DFT results

GGA-PBEsol gives ordered LaNiAs0.5P0.5(11-20) surface in P-6m2 (6.1 Å film) an ionization potential of 3.5 eV. vdW-DF3-opt1 predicts that the (100) surface of BaCaZnBi2 in Cmc21 (9.5 Å film) has an electron affinity of 3.4 eV. r2SCAN meta-GGA gives Au3InAl(0 1 0) surface in P21/m (6.4 Å film) a mean distance to the nearest neighbour of 2.655 Å, a distance between the film's outermost nuclei of 4.782 Å and a shortest distance between two atoms of 2.577 Å. r2SCAN-L predicts that a tantalum substitutional in gray antimony (Sb) (1 in 54) has a density of states within about 0.4 eV of the Fermi level of 0.276 states/eV per atom.